When Al₂Co₅Ti₃ (No. 123) is calculated with PBEsol+DMFT, the long-time d-shell moment in the paramagnet (maximum over sites) is 0.569 μ_B, the max. instantaneous d moment is 1.605 μ_B and the quasi-particle mass in units of the bare band mass is 1.657.
We ran PBEsol+DMFT on Sr_Ba (site 2 of 2) in Ba₃FeO₉Sn₂ (No. 164) (on 1 of 9 sublattice sites) and found that its long-time d-shell moment in the paramagnet (maximum over sites) is 3.946 μ_B and its max. instantaneous d moment is 4.081 μ_B.
When Al₃Co₄Ni (No. 65) is calculated with PBEsol+DMFT, the long-time d-shell moment in the paramagnet (maximum over sites) is 0.258 μ_B, the max. instantaneous d moment is 1.369 μ_B and the quasi-particle mass in units of the bare band mass is 1.665.
When AuFeZn(101) surface (No. 129) (11.3-Å-thick slab) is calculated with PBEsol+DMFT, the long-time d-shell moment in the paramagnet (maximum over sites) is 2.644 μ_B and the max. instantaneous d moment is 2.793 μ_B.
We ran PBEsol+DMFT on Co₃Ta (No. 139) and found that its long-time d-shell moment in the paramagnet (maximum over sites) is 0.292 μ_B, its max. instantaneous d moment is 1.457 μ_B and its quasi-particle mass in units of the bare band mass is 1.515.
When Ti_Al in Al₁₂Mo (No. 204) (dopant: Ti, 8.33%) is calculated with PBEsol+DMFT, the long-time d-shell moment in the paramagnet (maximum over sites) is 0.252 μ_B and the max. instantaneous d moment is 1.705 μ_B.
When H_O (4-fold site) in alpha-O₈V₂Zn₃ (on 1 of 16 sublattice sites) is calculated with PBEsol+DMFT, the long-time d-shell moment in the paramagnet (maximum over sites) is 0.971 μ_B and the max. instantaneous d moment is 1.671 μ_B.
When Br substituting for Cl (2-fold site) in KMnCl3 (I4/mcm) (1 in 24) is calculated with PBEsol+DMFT, the long-time d-shell moment in the paramagnet (maximum over sites) is 4.865 μ_B and the max. instantaneous d moment is 4.878 μ_B.
When Co_Ge in D019 Fe₃Ge (No. 194) (on 1 of 6 sublattice sites) is calculated with PBEsol+DMFT, the long-time d-shell moment in the paramagnet (maximum over sites) is 1.305 μ_B and the max. instantaneous d moment is 2.100 μ_B.
We ran PBEsol+DMFT on Ge₂MoZr₂ (No. 127) and found that its long-time d-shell moment in the paramagnet (maximum over sites) is 0.082 μ_B, its max. instantaneous d moment is 1.745 μ_B and its quasi-particle mass in units of the bare band mass is 1.067.
We ran PBEsol+DMFT on Ba2LaRuO6 (P-1) (remark: not the ground state) and found that its long-time d-shell moment in the paramagnet (maximum over sites) is 2.394 μ_B and its max. instantaneous d moment is 2.705 μ_B.
When S_O (next to 2 Ni and 1 Te) in NiO₄Te (No. 14) (on 1 of 24 sublattice sites) is calculated with PBEsol+DMFT, the long-time d-shell moment in the paramagnet (maximum over sites) is 1.871 μ_B and the max. instantaneous d moment is 1.910 μ_B.